Simulation summary

InAl2B2As5 [P1] (P1 order with 63% unlike pairs) was studied in GGA-PBEsol, where its mean electron effective mass equals 0.37 electron masses.
Ag₆AsO₈P [R3] was studied in r²SCAN, where its mean electron effective mass equals 0.53 electron masses.
KLaO₆Sn₂ [P4/mmm] (+1.2% [100] uniaxial strain) was studied in r²SCAN, where its mean electron effective mass equals 0.23 electron masses.
C₁₀H₂F₄O₂S [P1̄] was studied in HSE06+D3, where its mean electron effective mass equals 1.02 electron masses.
Within rVV10, C₃H₅N₃O₈ [Cmc2₁] (remark: doubtful) is found to have a mean electron effective mass of 6.58 electron masses.
Br₂FeI₂Li [C2] (biaxially strained by -0.75% in the (001) plane) was studied in r²SCAN, where its mean electron effective mass equals 4.66 electron masses.
Within HSE06+D3, dry ice (CO₂) (at 2 gigapascals) is found to have a mean electron effective mass of 0.71 electron masses.
Within rVV10, C₆H₁₆B₂Cl₄N₂ [P1̄] (biaxially strained by +3% in the (001) plane) is found to have a mean electron effective mass of 1.09 electron masses.
Within r²SCAN, AgLuMo₂O₈ [P3̄m1] (at 10 gigapascals) is found to have a mean electron effective mass of 1.64 electron masses.
Within r²SCAN, NiO [R3̄m] (+0.75% [11̄00] uniaxial strain) (remark: doubtful) is found to have a mean electron effective mass of 1.06 electron masses.
Within r²SCAN, Cs2Cu2HfSe4 [P1] is found to have a mean electron effective mass of 1.34 electron masses.
F₆K₂Pt [P3̄m1] was studied in GGA-PBEsol (remark: doubtful), where its mean electron effective mass equals 3.03 electron masses.
Within HSE06+D3, F₄Sn [C2/c] is found to have a mean electron effective mass of 0.45 electron masses.
C₄H₉NO₄Se [Pc] (+1.6% biaxial strain in (001), no Poisson relaxation) was studied in HSE06+D3(BJ), where its mean electron effective mass equals 2.23 electron masses.
BaS₆Ta₂ [C2/m] (biaxially strained by +2% in the (100) plane) was studied in HSE06, where its mean electron effective mass equals 0.75 electron masses.
Within r2SCAN-L, ordered Mg₀.₅Cd₀.₅Te [Amm2] is found to have a mean electron effective mass of 0.19 electron masses.
AlMg₂NaS₃Se [Cm] (biaxially strained by +2% in the (010) plane) was studied in HSE06, where its mean electron effective mass equals 0.27 electron masses.
AlAs₄Ga₅P₂ [Pmm2] was studied in r²SCAN, where its mean electron effective mass equals 0.10 electron masses.
C₅H₁₀CdN₄O₄S₂ [P2₁2₁2₁] (at 4 gigapascals) was studied in r2SCAN+D4, where its mean electron effective mass equals 2.99 electron masses.
Within LDA, C₃₀H₂₀ [P1̄] (at 2 gigapascals) (remark: doubtful) is found to have a mean electron effective mass of 2.56 electron masses.
Within vdW-DF2, C₁₀H₁₆N₂Se₂ [P1̄] (at 1 gigapascals) (remark: doubtful) is found to have a mean electron effective mass of 1.40 electron masses.
C₁₀H₈I₂N₂Ni [C2/c] (constrained to the C₁₀H₈I₂N₂Pt lattice) was studied in HSE06 (remark: doubtful), where its mean electron effective mass equals 5.09 electron masses.
C₁₂H₉NOS₂ [P2₁/c] was studied in PBEsol+D3(BJ) (remark: doubtful), where its mean electron effective mass equals 4.16 electron masses.
ordered AlP₀.₈₇₅As₀.₁₂₅ [Fmm2] was studied in HSE06, where its mean electron effective mass equals 0.31 electron masses.